crystal & space group & case & method & result \\
\hline
VTaO$_{5}$ & P2$_{1}$/m & - & HSE06 hybrid DFT & theoretical energy band gap 2.97 eV \\
Sn$_{2}$Cs$_{2}$Br$_{3}$I$_{3}$ & Pmmm & under biaxial strain of +1.5% in the (001) plane & DFT (PBE) & average in-plane stress (σ$_{xx}$ + σ$_{yy}$)/2 (tensile > 0) 0.616 GPa \\
SnGe3Se4 & P-1 & - & DFT (PBE) & theoretical energy band gap 0.67 eV \\
AlGa$_{2}$As$_{3}$ & P3m1 & - & GW (G₀W₀@PBE) & theoretical energy band gap 1.19 eV \\